Calculated properties

crystal & space group & functional & energy of formation [eV/atom] \\
\hline
ZrY$_{2}$O$_{5}$ & Pnma & DFT-r2SCAN & -3.82 \\
Ag$_{2}$LaSi$_{2}$ & P4/nmm & DFT-r2SCAN & -0.35 \\
Rh3NdSi2 & P6/mmm & DFT-r2SCAN & -1.07 \\
NaV2O4 & Pmc21 & r2SCAN+U & -2.44 \\
Nb$_{3}$HfC$_{4}$ & Cmmm & DFT-r2SCAN & -0.76 \\
Ti$_{9}$Se$_{2}$ & Pbam & DFT-r2SCAN & -0.51 \\
IrRuLa$_{4}$ & C2/c & DFT-r2SCAN & -0.47 \\
K2CaCu6O2(AsO4)4 & C2 & r2SCAN+U & -1.49 \\
Rb$_3$LiTi$_7$O$_{16}$ & #1 & DFT-r2SCAN & -3.10 \\
In$_{3}$IrCa$_{2}$ & P6$_{3}$/mmc & DFT-r2SCAN & -0.54 \\
InTi$_{4}$C$_{2}$Se & P$\bar{6}$m2 & DFT-r2SCAN & -1.00 \\
TaCdLaBaO$_{6}$ & Cm & DFT-r2SCAN & -3.00 \\